DFT results

Calculations on Rh₂SrAs₂ [I4/mmm, #139] with r2SCAN yield an interband ε2 (3 eV) of 9.8 and an interband ε2 (5 eV) of 6.8.
Calculations on Cu₃NiY₄ [Pm, #6] with r2SCAN yield an interband ε2 (0.5 eV) of 76, an interband ε2 (0.75 eV) of 57, an interband ε2 (1 eV) of 38, an interband ε2 (1.25 eV) of 31, an interband ε2 (1.5 eV) of 23 and an interband ε2 (2 eV) of 15.
With r2SCAN+U, we obtain for Cu₂Rb₃F₆ [I4/mmm, #139] an interband ε2 (0.5 eV) of 0.00, an interband ε2 (0.75 eV) of 0.00, an interband ε2 (1 eV) of 0.00, an interband ε2 (1.25 eV) of 0.00, an interband ε2 (1.5 eV) of 0.02 and an interband ε2 (2 eV) of 0.08.
Calculations on NiAsTe₄ [P2/m, #10] with r2SCAN+rVV10 yield an interband ε2 (3 eV) of 16 and an interband ε2 (5 eV) of 4.4.
With r2SCAN, we obtain for OsCr₅ [P4/mmm, #123] an interband ε2 (3 eV) of 32 and an interband ε2 (5 eV) of 13.
With r2SCAN, we obtain for HfTiZn [I4mm] an interband ε2 (3 eV) of 14 and an interband ε2 (5 eV) of 7.5.
With r2SCAN, we obtain for Sc2CoPt [P4/mmm] an interband ε2 (0.5 eV) of 16, an interband ε2 (0.75 eV) of 11, an interband ε2 (1 eV) of 15, an interband ε2 (1.25 eV) of 18, an interband ε2 (1.5 eV) of 16 and an interband ε2 (2 eV) of 11.
With r2SCAN, we obtain for PtIrSrGe₂ [P4/nmm, #129] an interband ε2 (3 eV) of 8.1 and an interband ε2 (5 eV) of 5.7.
With r2SCAN, we obtain for IrRh₅V₂ [Amm2, #38] an interband ε2 (0.5 eV) of 56, an interband ε2 (0.75 eV) of 48, an interband ε2 (1 eV) of 41, an interband ε2 (1.25 eV) of 45, an interband ε2 (1.5 eV) of 61 and an interband ε2 (2 eV) of 68.
With r2SCAN, we obtain for PdBa₂Si [Amm2, #38] an interband ε2 (0.5 eV) of 23, an interband ε2 (0.75 eV) of 20, an interband ε2 (1 eV) of 17, an interband ε2 (1.25 eV) of 13, an interband ε2 (1.5 eV) of 12 and an interband ε2 (2 eV) of 13.
Calculations on Li3Pd2Ga3 [R3m] with r2SCAN yield an interband ε2 (0.5 eV) of 85, an interband ε2 (0.75 eV) of 52, an interband ε2 (1 eV) of 27, an interband ε2 (1.25 eV) of 13, an interband ε2 (1.5 eV) of 7.3 and an interband ε2 (2 eV) of 5.2.
With r2SCAN, we obtain for AlGa₃Pd₄Y₂ [P4̄m2, #115] an interband ε2 (0.5 eV) of 106, an interband ε2 (0.75 eV) of 52, an interband ε2 (1 eV) of 34, an interband ε2 (1.25 eV) of 25, an interband ε2 (1.5 eV) of 16 and an interband ε2 (2 eV) of 8.8.